According to r2SCAN, TaTiC$_{2}$ [R$\bar{3}$m, No. 166] has a shear modulus of 223 GPa and a Young's modulus of 536 GPa.

According to r2SCAN, CoTiB$_{3}$ [Cmcm, No. 63] has a shear modulus of 228 GPa and a Young's modulus of 538 GPa.

According to r2SCAN, NbTaHfC$_{3}$ [Imm2, No. 44] has a shear modulus of 218 GPa and a Young's modulus of 526 GPa.

At the r2SCAN level, Li3CoSn2O8 [P-1] shows a shear modulus of 52 GPa and a Young's modulus of 131 GPa.